Simulation summary

Q: What does r2SCAN give for near-interface V_O for SiO2 on the polar c-plane faces of 4H-SiC (3.4 Å from interface 1 on the amorphous SiO2 side, Si-face (0001) 4H-SiC/SiO2 interface, bonded to 2 Si atoms) (remark: one site in one model; the same calculation in HSE06 missed its lab check)?
A: The U_eff (q = +1) is -0.48 eV.

Q: What does HISS give for missing O atom near the interface of amorphous HfO2 with amorphous SiO2 (d = 0.3 Å from interface 1 into a-HfO2, first shell 1 Hf / 1 Si) (remark: one site in one model; a lower structure may be missing; the same calculation in HSE06 missed its lab check)?
A: The U_eff (q = +1) is -1.61 eV.

Task: estimate the HSE06 result for missing O atom near the interface of amorphous ZrO2 with amorphous Al2O3 (a-Al2O3 side, 5.2 Å from interface 2, site with 3 Al nearest neighbors) (remark: one site in one model; a lower structure may be missing; this method missed its lab check).
Answer: U_eff (q = +1) -0.58 eV

Task: estimate the HSE06 result for O interstitial in amorphous In-Ga-Zn-O (In:Ga:Zn = 4:1:1) (at a site where it rests at charge 0 as a peroxide ion, with O bonded to Zn at 2.08 Å, In at 2.16 Å, and O bonded to In at 2.18 Å, In at 2.31 Å, Zn at 2.36 Å) (remark: a learned potential made the glass; not checked against measurements, and a related check on crystals missed; a single hole may be bound too weakly; one site in one model).
Answer: correlation energy U including structural relaxation -0.85 eV